{"compound": "orthorhombic Sr2GaAl2Ge", "space_group": "No. 25", "system": "Zn on the Ga site (ZnGa), 1 of 4 replaced", "method": "RPBE", "density of states within about 0.4 eV of the Fermi level [states/eV per atom]": 0.421}
{"compound": "MgCu2-type BaPd2", "system": "Cu on the Pd site (CuPd), 1 of 16 replaced", "method": "SCAN", "remark": "doubtful", "density of states within about 0.4 eV of the Fermi level [states/eV per atom]": 0.295}
{"compound": "monoclinic Co2Ni2SiGe", "space_group": "No. 6", "system": "Au on the Ni site (AuNi) (site 1 of 4), doped with 12.5% gold", "method": "DFT-PBE", "density of states within about 0.4 eV of the Fermi level [states/eV per atom]": 0.763, "spin polarisation near the Fermi level [%]": -14.85, "net spin moment of the cell [μB]": 2.056, "largest spin moment on one atom [μB]": 0.486}
{"compound": "tetragonal LaAuAl3", "space_group": "No. 107", "system": "Pd on the Au site (PdAu), 1 of 5 replaced", "method": "revPBE", "density of states within about 0.4 eV of the Fermi level [states/eV per atom]": 0.323}
{"compound": "orthorhombic VWN2", "space_group": "No. 44", "system": "Ni on the vanadium site (Ni_V), 1 of 8 replaced", "method": "DFT-PBEsol", "density of states within about 0.4 eV of the Fermi level [states/eV per atom]": 0.415}
{"compound": "rhombohedral Ti5Al2C3", "space_group": "No. 166", "system": "Pb on the Al site (PbAl), doped with 16.7% lead", "method": "DFT-PBEsol", "density of states within about 0.4 eV of the Fermi level [states/eV per atom]": 0.340}
{"compound": "rhombohedral Li3InGa", "space_group": "No. 160", "system": "neutral missing Li atom (VLi) (next to 3 Ga, 4 In and 7 Li), 35-atom host supercell", "method": "DFT-PBEsol", "density of states within about 0.4 eV of the Fermi level [states/eV per atom]": 0.218}
{"compound": "rhombohedral AuInTe2", "space_group": "No. 160", "system": "Br on the Te site (BrTe) (next to 3 Au and 1 In), 1 of 14 replaced", "method": "DFT (r2SCAN)", "density of states within about 0.4 eV of the Fermi level [states/eV per atom]": 0.178}
{"compound": "trigonal Sn3Ge2Si", "space_group": "No. 156", "system": "As on the Sn site (AsSn) (next to 3 Ge and 1 Sn), 1 of 12 replaced", "method": "WC", "density of states within about 0.4 eV of the Fermi level [states/eV per atom]": 0.133}
{"compound": "orthorhombic PtSi", "space_group": "No. 62", "system": "Al on the Si site (AlSi), doped with 6.25% aluminum", "method": "DFT-PBE", "density of states within about 0.4 eV of the Fermi level [states/eV per atom]": 0.225}
{"compound": "BeGePAs", "space_group": "R3m", "method": "PBE+D3", "density of states within about 0.4 eV of the Fermi level [states/eV per atom]": 0.093}
{"compound": "IrPt", "space_group": "P4/mmm", "method": "DFT (r2SCAN)", "density of states within about 0.4 eV of the Fermi level [states/eV per atom]": 1.231, "Drude plasma energy (mean over directions) [eV]": 8.819, "Drude plasma energy (in the basal plane) [eV]": 8.597, "Drude plasma energy (along c) [eV]": 9.247, "resistivity times mean free path, ρλ (mean over directions) [10⁻¹⁶ Ω m²]": 3.960, "resistivity times mean free path, ρλ (in the basal plane) [10⁻¹⁶ Ω m²]": 4.209}
{"compound": "TaMoS4", "system": "P on the S site (PS) (next to 1 Mo and 2 Ta) in a sheet, doped with 6.25% phosphorus", "method": "optB86b-vdW", "density of states within about 0.4 eV of the Fermi level [states/eV per atom]": 0.498}
{"compound": "hexagonal BaSn5", "space_group": "No. 191", "method": "DFT-PBEsol", "remark": "doubtful", "density of states within about 0.4 eV of the Fermi level [states/eV per atom]": 0.428}
{"compound": "HfTi2N3", "space_group": "I4/mmm", "system": "neutral Ti vacancy, 30-atom cell", "method": "DFT (r2SCAN)", "density of states within about 0.4 eV of the Fermi level [states/eV per atom]": 0.272}
{"compound": "rhombohedral CuAlTe2", "space_group": "No. 166", "method": "PBE+D3", "density of states within about 0.4 eV of the Fermi level [states/eV per atom]": 0.401}